According to HSE06, Ga4 Ge3 O12 (space group Pnma, No. 62) has a net spin moment of 0.0 Bohr magnetons per atom.

According to r2SCAN, the (310) face of In4 Pt2 Sc5 (space group Pbam, No. 55) has a WF of 3.9 eV.

According to a hydrogen-like model (on r2SCAN+rVV10's band mass), Pb on Bi's site in La3Bi5O8I4Cl4 (space group Pmm2) (remark: a hydrogen-like estimate) has a depth ΔE of the deepest defect level from the closer of Ec and Ev of 0.01 eV and a dopant acceptor ionisation energy from the valence-band edge of 0.01 eV.

At the r2SCAN level, the (011̄1) face of Ca1 Cd1 Mg1 P2 (space group P3m1, No. 156) shows an E_surf of 0.6 J m⁻².